Computed values

According to DFT-r2SCAN, Th2Be3Ge in P-6m2 has a volume of 18.9 Å3/atom. At the DFT-r2SCAN level, TlBH4 in P63mc shows a density ρ of 4.65 g/cm3, a signed distance to the hull of all other phases (positive above) of 16 meV/atom and a cohesive energy of 3.01 eV/atom.